First-principles data

| crystal | space group | system | theory | total energy per atom referenced to zero strain [meV/atom] | average in-plane stress (tensile positive) [GPa] |
|---|---|---|---|---|---|
| CdTeMoO6 | P-421m | +1% biaxial strain in the (001) plane | PBE+D3(BJ) | 1.467 | 1.636 |